crystal; symmetry; functional; volume [Å³ per atom]
InAl3P3As; Amm2; PET-OMat-S (machine-learned potential); 22.8
Hf2MgN; Cmcm, orthorhombic; PET-OMat-S (machine-learned potential); 16.9